First-principles data

According to r2SCAN meta-GGA, the (061) facet of terbium copper silicide TbCuSi₂ (No. 63) has a surface energy of 1.10 J/m2. According to r2SCAN meta-GGA, the (100) surface of Pd7Zn (Fm-3m) has a surface energy of 1.72 J/m2. According to r2SCAN meta-GGA, LiHo₃GeS₇(303̄1) (No. 173) has a surface energy of 0.76 J/m2. At the r2SCAN meta-GGA level, the (110) surface of Zr2Ru5Si3 (Cmc21) shows a surface energy of 2.46 J/m2. According to r2SCAN meta-GGA, the (112̄0) facet of manganese cobalt silicide Mn₂Co₃Si (No. 194) has a surface energy of 2.13 J/m2. According to r2SCAN meta-GGA, the (21-30) surface of Ba3Cr2WO9 (P63/mmc) has a surface energy of 1.24 J/m2. According to r²SCAN+rVV10, the (101) surface of CuMg2V2O8 (P21/c) has a surface energy of 1.08 J/m2. According to r2SCAN meta-GGA, the (101) surface of SrEr2S4 (Pnma) has a surface energy of 0.80 J/m2. At the r2SCAN meta-GGA level, the (10-11) surface of LiMgAlH6 (P321) shows a surface energy of 0.63 J/m2. At the r2SCAN meta-GGA level, the (101̄0) facet of lutetium bismuth oxide LuBi₃O₆ (No. 148) (remark: perhaps lowered by a distortion) shows a surface energy of 0.39 J/m2. According to r2SCAN meta-GGA, the (105) facet of yttrium zinc silicide Y₂ZnSi₃ (No. 44) has a surface energy of 1.13 J/m2. At the r2SCAN meta-GGA level, the (101̄3) facet of CaZnSn intermetallic (No. 194) shows a surface energy of 0.85 J/m2. At the r2SCAN meta-GGA level, Ca₃ZrSi₂O₉(101̄) (No. 14) shows a surface energy of 1.12 J/m2. According to r2SCAN meta-GGA, the (001) surface of HfZr2Rh3 (Immm) has a surface energy of 1.63 J/m2. At the r2SCAN meta-GGA level, the (10-11) surface of Ga2Zr5N3 (R-3m) shows a surface energy of 1.82 J/m2. According to r2SCAN meta-GGA, the (001) facet of Ta₃Pd₇Au₂ intermetallic (No. 139) has a surface energy of 1.89 J/m2. At the r²SCAN+rVV10 level, GeSeS(100) (No. 14) shows a surface energy of 0.13 J/m2. According to r2SCAN meta-GGA, the (100) facet of RhAu₈ intermetallic (No. 139) has a surface energy of 1.16 J/m2. According to r²SCAN+U, double perovskite Sr₂CrSbO₆(100) (No. 12) has a surface energy of 1.42 J/m2. According to r2SCAN meta-GGA, the (110) surface of Ti2NbPd (P4/mmm) has a surface energy of 2.11 J/m2. According to r2SCAN meta-GGA, the (011̄2) facet of Ti₂In intermetallic (No. 164) has a surface energy of 1.58 J/m2. At the r2SCAN meta-GGA level, the (112̄3) facet of manganese cobalt silicide Mn₃CoSi₄ (No. 146) shows a surface energy of 1.82 J/m2. According to r2SCAN meta-GGA, the (012) facet of iron cobalt boride FeCo₃B₄ (No. 6) has a surface energy of 2.22 J/m2. At the r2SCAN meta-GGA level, Zn₅SeS₄(001) (No. 119) shows a surface energy of 0.71 J/m2.